{"formula": "Si", "case": "Ge on a lattice site complexed with Zn on a lattice site, charge 0, spin 1, about Cs symmetry, nucleus: Si with 3 Si at 2.33 to 2.35 Å and 1 Zn at 2.44 Å, 3.92 Å from the atom with the most spin, mean of 2 alike", "xc": "r²SCAN on HSE06 geometries", "remark": "the ground state is unsure; the isotropic part lacks core polarization", "Fermi-contact hyperfine coupling a for silicon-29 [MHz]": -37.5, "anisotropic part b of the silicon-29 hyperfine interaction (where A∥ = a + 2b) [MHz]": -12.2}
{"formula": "4H-SiC", "sg": "P63mc", "case": "As on Si's site next to interstitial N, 4H polytype, charge +1, spin 1/2, on the quasi-cubic site of Si, about C1 symmetry, nucleus: Si with 4 C at 1.80 to 1.88 Å, 1.8 Å from the atom with the most spin", "xc": "PBEsol on HSE06 geometries", "remark": "the isotropic part lacks core polarization", "Fermi-contact hyperfine coupling a for silicon-29 [MHz]": 22.5, "anisotropic part b of the silicon-29 hyperfine interaction (where A∥ = a + 2b) [MHz]": 0.66}
{"formula": "quartz (SiO2)", "sg": "P3221, No. 154", "case": "substitutional Al on the Si site complexed with substitutional N on the O site, charge 0, spin 1, about C1 symmetry, nucleus: Si with 3 O at 1.59 Å and 1 N at 1.77 Å, 1.77 Å from the atom with the most spin", "xc": "PBEsol on HSE06 geometries", "remark": "the isotropic part lacks core polarization", "Fermi-contact hyperfine coupling a for silicon-29 [MHz]": 26.2, "anisotropic part b of the silicon-29 hyperfine interaction (where A∥ = a + 2b) [MHz]": -0.84}